formula & space group & theory & remark & energy of mixing from Ag2MgC2O6 and Li2MgC2O6 in the R-3 structure [meV/atom] \\
\hline
Li$_{3}$AgMg$_{2}$C$_{4}$O$_{12}$ & P1 & DFT-PBEsol & - & 15.49 \\
LiAgMgC$_{2}$O$_{6}$ & P1 & DFT (LDA) & doubtful: it includes the strain energy of another functional's geometry & 23.41 \\